Within r2SCAN+D3(BJ), the neutral chlorine self-interstitial (Cl<sub>i</sub>) in ClHSc [R-3m] (24-atom cell) is found to have a density of states within about 0.4 eV of the Fermi level of 0.319 states/eV per atom.

Within r2SCAN, the IrO<sub>2</sub> (101) surface [P4<sub>2</sub>/mnm] (5.2 Å film) is found to have a density of states within about 0.2 eV of the Fermi level of 0.542 states/eV per atom.